Mg2Sr2Li5O2F9 (P2_1/m, monoclinic); r²SCAN; shear modulus G 47 GPa; Young's modulus 119 GPa
SnAl4BaTe8 (C2, monoclinic); r²SCAN; shear modulus G 13 GPa; Young's modulus 32 GPa